At the LDA level, Tl<sub>2</sub>SBr<sub>2</sub>Cl<sub>4</sub> (No. 139) shows an enthalpy of formation of -0.74 eV/atom.